{"formula": "CaGeN", "sg": "P4/nmm", "xc": "MACE-MPA-0 (machine-learned potential)", "arithmetic mean of the Voigt and Reuss shear moduli [GPa]": 42.10, "VRH Young's modulus [GPa]": 107.4, "elastic tensor component C11 [GPa]": 137.8, "elastic tensor component C12 [GPa]": 49.76, "elastic tensor component C13 [GPa]": 30.78, "elastic tensor component C33 [GPa]": 229.8}